amorphous SiO2 with 4.1 OH per nm², reaction O-H* + Ru(tmm)(CO)3 → O-Ru(CO)3(tmm·H)* (Ru(tmm)(CO)3 = tricarbonyl(trimethylenemethane)ruthenium) at a full inhibitor layer of butylphosphonic acid (bound by BuPO3H2 + OH* → PC4H10O3* + H2O; 3.4 per nm²), less one molecule per cell,, 1.45 nm² cell; r2SCAN+rVV10 (remark: not checked against measurements; one patch of a glass that a learned potential made; the slab has a lower form); ΔETS (vs. separated reactants): 1.06 eV; activation energy Ea referenced to the adsorbed state: 1.76 eV; change in transition-state energy on inhibition, inhibited minus uninhibited, most favourable site on each surface: 0.89 eV; reaction energy before product desorption, relative to the separated reactants: 0.03 eV